Computed values

Compound & Space group & System & Theory & Remark & Result \\
\hline
luzonite-type Ga$_{0.75}$Al$_{0.25}$As & - & Te-on-As substitution, chemically ordered alloy, growth conditions giving the lowest formation energy, Δμ(Te) = -0.89 eV, Δμ(As) = -0.9 eV with respect to elemental Te and As & r²SCAN with HSE06 band edges + a hydrogenic model with r²SCAN's band mass & not checked against measurements & ΔE$_{f}$(q = 0) with the Fermi energy at the VBM 1.33 eV \\
ordered Mg$_{0.125}$Zn$_{0.875}$Se & F$\bar{4}$3m & Al-on-Mg substitution, chemically ordered alloy, growth conditions giving the lowest formation energy, Δμ(Al) = -0.07 eV, Δμ(Mg) = -1.24 eV with respect to elemental Al and Mg & r²SCAN with HSE06 band edges & not checked against measurements & ΔE$_{f}$(q = +1) with the Fermi energy at the VBM -1.83 eV; formation energy (E$_{F}$ = E$_{g}$/2) -0.58 eV \\